DFT results

Task: estimate the HSE06@PBE result for hexagonal tungsten(IV) oxide (space group P6_3/mmc).
Answer: calculated widest gap near the Fermi level 1.842 eV and calculated gap between filled and empty levels 1.842 eV

Q: What does HSE03 give for a rhombohedral AuLaO2(11-20) slab (space group R-3m) (7.8 Å slab)?
A: The ionization potential is 5.06 eV.